With r2SCAN+U, we obtain for rhombohedral Ag$_{4}$Mn$_{3}$O$_{8}$ (space group #155) a magnetisation of 0.59 T.